Q: What does PBEsol give for TiMoZn4 [F-43m, no. 216]?
A: The electronic density of states near the Fermi level (within about 0.2 eV) is 0.467 states/eV per atom, the modulus of rigidity (Hill average) is 90.11 GPa, the E_Hill is 226.6 GPa, the stiffness matrix element C11 is 282.1 GPa, the stiffness matrix element C12 is 92.32 GPa and the stiffness matrix element C44 is 87.06 GPa.

Task: estimate the HSE12+SOC result for SrAuZn2Ga [Imm2, no. 44] (in the SrCuZn2Ga lattice).
Answer: electronic density of states near the Fermi level (within about 0.2 eV) 0.377 states/eV per atom

Task: estimate the PBEsol result for TiRu4Al3 [I4/mmm, no. 139].
Answer: electronic density of states near the Fermi level (within about 0.2 eV) 0.748 states/eV per atom, modulus of rigidity (Hill average) 110.0 GPa, E_Hill 283.5 GPa, stiffness matrix element C11 385.0 GPa, stiffness matrix element C12 129.2 GPa and stiffness matrix element C13 156.4 GPa

Q: What does r2SCAN+rVV10 give for CoB [P63/mmc, no. 194] (in the IrB lattice)?
A: The electronic density of states near the Fermi level (within about 0.2 eV) is 0.305 states/eV per atom, the average Fermi velocity is 3.388 10⁵ m/s and the maximum local spin moment is 0.000 μ_B.